| Compound | Space group | System | Method | Result | measured |
|---|---|---|---|---|---|
| tetragonal MnAuGe | #129 | - | r2SCAN | ρ_calc 10.19 g cm⁻³; atomization energy per atom 3.53 eV/atom; density of states at the Fermi energy 0.284 per eV per atom | - |
| orthorhombic MgCrN2 | #33 | - | r2SCAN | mean atomic volume 11.7 Å³/atom | - |
| tetragonal V4Al | #139 | - | r2SCAN | mean atomic volume 14.1 Å³/atom | - |
| monoclinic Fe(SeO4)F | #15 | - | r2SCAN+U | mean atomic volume 12.9 Å³/atom | - |
| rock-salt HgSe | Fm-3m | - | PBE | ρ_calc 9.54 g cm⁻³; energy relative to the most stable decomposition products 159 meV atom⁻¹; atomization energy per atom 1.45 eV/atom; density of states at the Fermi energy 0.65 per eV per atom | HgSe (F-43m): cohesive energy = 344 kJ/mol, or 1.78 eV per atom (heats of formation); HgSe (tiemannite, F-43m): density = 8.239 g/cm³ (calculated from X-ray cell) |
| Mg38O38S3 | P2 | - | r2SCAN+rVV10 | magnetic moment per atom 0.00 μ_B/atom | - |
| orthorhombic Mn2FeCl6 | #58 | - | r2SCAN+U+rVV10 | maximal altermagnetic spin-splitting energy 0.45 eV; average AM spin splitting 0.094 eV; energy of the lowest non-altermagnetic order relative to the lowest altermagnetic order 10.9 meV per magnetic atom | - |
| orthorhombic BaCoO3 | #19 | - | r2SCAN | magnetic moment per atom 0.00 μ_B/atom | - |
| cubic CsRuCl3 | #221 | - | r2SCAN+rVV10 | largest atom-resolved magnetic moment 1.34 Bohr magnetons; net magnetization 0.16 T; magnitude of the spin polarization at the Fermi level 77 %; magnetic energy difference ΔE = E_other − EFM (lowest-energy other order) 69 meV per magnetic atom | - |
| orthorhombic LiMgVO4 | #63 | - | r2SCAN+rVV10 | formation energy per atom -2.77 eV/atom | - |
| cubic Rb2LiYF6 | #225 | start: r²SCAN | GW (G₀W₀@r2SCAN) | calculated bandgap energy 11.52 eV | - |
| orthorhombic ThCo | #63 | - | PBE | formation energy per atom -0.34 eV/atom | - |